First-principles data

We ran r2SCAN+rVV10 on rhombohedral cadmium sulfide(10-14) surface in R3m (terminated by Cd over S and, on the other side, terminated by Cd over Cd and S) and found that its mean E_surf is 0.69 J m⁻², its E − E_VBM of occupied surface states is 0.21 eV and its average of the principal surface stresses (mean of both faces, tension positive) is -0.1 N/m.
When the Se vacancy in triclinic Ba2YAlSe5 in P-1 (site 2i at 0.01 0.76 0.51) is calculated with DD-RSH-CAM (remark: further charges may be stable), the ε(2+/0) − Ev is 1.82 eV and the Ec − ε(2+/0) is 1.21 eV.
When a N atom occupying a Se lattice site in tetragonal CuMg2GaSe4 in I-42m is calculated with r2SCAN with HSE06 band edges (remark: further charges may be stable), the number of unpaired spins in charge state 0 is 1 and the number of unpaired spins in charge state -1 is 0.00.
We ran r2SCAN meta-GGA on the (001) surface of Ca3MnN3 in Cmcm (ending in Ca3MnN3 over Ca3MnN3) and found that its surface energy is 0.96 J m⁻².
When a dilute solid solution of antimony in orthorhombic LaMnSi2 in Cmcm is calculated with r2SCAN meta-GGA (remark: it replaces Si; with a chemical potential of -0.33 eV for the replaced atom), the solution energy referenced to the solute's elemental chemical potential is 0.04 eV.
We ran r2SCAN with HSE06 band edges on Cl on O's site in CoBO3 in R-3c and found that its ε(1+/0) − Ev is 2.21 eV and its donor ionization energy (1+/0) is 1.05 eV.
We ran r2SCAN with HSE06 band edges on O on N's site in rock-salt YN in Fm-3m (remark: further charges may be stable; Its formation energy is below zero at every Fermi level, so either the crystal takes up this defect in bulk, or a competing phase that would limit it isn't listed) and found that its ε(1+/0) − Ev is 1.10 eV and its donor ionization energy (1+/0) is 0.00 eV.
When triclinic C4H14MnN8O6(121) surface in P-1 (terminated by H over H, O, H and CHNO2) is calculated with r2SCAN+rVV10, the Δz of surface H (positive away from the slab center) is -0.02 Å.
When Sn on Bi's site in Bi2OS2 in P4/nmm (site 2c at 0.25 0.25 0.63) is calculated with r2SCAN+rVV10 with HSE06 band edges, the acceptor ionization energy (0/1-) is 0.64 eV and the Ec − ε(0/1-) is 0.64 eV.
When a Cu interstitial adjacent to an In atom occupying a Hf lattice site in monoclinic hafnium oxide in P2_1/c is calculated with PBE0 (remark: the host may rearrange around In_Hf–Cu_i(-2)), the association energy for In(Hf) (q = -1) + Cu(i) (q = -1) ⇌ (In(Hf)-Cu(i)) (q = -2) (energy cost of separating the pair) is 0.15 eV.
We ran r2SCAN+rVV10 with HSE06 band edges on a F atom occupying a Se lattice site in tetragonal AgCu2TaSe4 in P-42m and found that its ε(1+/0) − Ev is 1.46 eV, its donor ionization energy (1+/0) is 0.85 eV, its acceptor ionization energy (0/1-) is 1.61 eV and its Ec − ε(0/1-) is 0.70 eV.
When monoclinic C5H10Ag2N4S2 in P2/c is calculated with r2SCAN+rVV10, the energy above hull (E_hull) is 178 meV atom⁻¹, the cohesive energy is 4.14 eV per atom and the calculated density is 2.59 g/cc.
When hexagonal URhIn(10-10) surface in P-62m (terminated by U over Rh) is calculated with r2SCAN meta-GGA, the Δz of surface U (positive away from the slab center) is -0.26 Å.
We ran r2SCAN meta-GGA on orthorhombic SrPdGa3(001) surface in Cmcm (terminated by half a plane of Ga over SrPdGa) and found that its Δz of surface Ga (positive away from the slab center) is -0.17 Å.
When a randomly substituted solid solution of Hf0.5Mn0.5CoGe in Pnma is calculated with r2SCAN meta-GGA, the cell volume per atom is 14.3 Å^3/atom.
We ran r2SCAN+U on a randomly substituted solid solution of Cu0.5Ni0.5WO4 in P2/c and found that its mixing enthalpy is 9.0 meV atom⁻¹, its regular-solution interaction parameter is 0.216 eV per shared site, its net spin moment ms is 0.00 μ_B/atom, its calculated density is 7.90 g/cc and its excess volume relative to Vegard's law is -1.0 %.
We ran r2SCAN meta-GGA on hexagonal GaTi3N2(0001) surface in P6_3/mmc (terminated by Ti over N) and found that its work function is 4.81 eV.
We ran r2SCAN+rVV10 with HSE06 band edges on a Sb atom occupying a Se lattice site in monoclinic indium monoselenide (remark: further charges may be stable) and found that its E_ZPL (electron capture, initial charge 0) is 1.35 eV, its Franck-Condon shift dFC for capture of an electron by a center of charge 0 is 0.31 eV, its mean phonon energy ħω for electron capture at q = 0 is 17 meV, its lower limit on the Huang–Rhys factor for electron capture by a center of charge 0 is 18.1, its classical electron capture barrier for charge state 0 is 0.89 eV and its peak emission energy Eem for electron capture at charge 0 (if radiative) is 1.05 eV.
When the (110) surface of Mg3HgSe4 in Pmn21 (ending in HgSe over MgSe, from the bulk band edges) is calculated with HSE06 hybrid DFT, the ionisation energy is 6.65 eV.
We ran r2SCAN+rVV10 on tetragonal BaAl2Se4(110) surface in P4/nbm (terminated by half a plane of Ba over Se, from the bulk band edges) and found that its CBM depth below vacuum is 0.86 eV.
When monoclinic Na2IrH7 in C2/c is calculated with HSE06 hybrid DFT, the calculated monolayer bandgap Eg is 5.35 eV.
We ran r2SCAN+rVV10 with HSE06 band edges on a Cl atom occupying a S lattice site in orpiment (arsenic trisulfide) (site 4e at 0.06 0.71 0.12) and found that its zero-phonon transition energy for hole capture by the q = 0 defect is 1.44 eV, its lattice relaxation energy for hole capture by the 0 charge state is 0.68 eV, its average phonon energy ⟨ħω⟩ for hole trapping at a defect of charge 0 is 16 meV, its lower limit of the Huang-Rhys parameter for hole capture at q = 0 is 42.2, its classical barrier ΔEb for non-radiative hole capture in the 0 charge state is 0.21 eV and its PL band maximum ħω_max for radiative capture of a VBM hole in charge state 0 is 0.76 eV.
We ran HSE06 hybrid DFT on Na on Ca's site next to Y on Ca's site in CaF2 in Fm-3m and found that its net spin magnetic moment ms at defect charge +1 is 1 μB and its net spin magnetic moment ms at defect charge 0 is 0 μB.
We ran r2SCAN meta-GGA on the (001) surface of Zr2ZnN in Cmcm (ending in Zr2ZnN over Zr2ZnN) and found that its surface energy is 1.71 J m⁻².